formula, symmetry, method, result
NbMn4Cd, F-43m, DFT (LDA), calculated bandgap 0.00 eV
NiCu, R-3m, DFT-HSE06, net magnetic moment μ 0.43 μB/atom
CsLiCu2Br4, I222, DFT-r2SCAN, calculated bandgap 2.63 eV
Cs2SN2, R-3m, DFT (LDA), CBM effective mass 0.79 m₀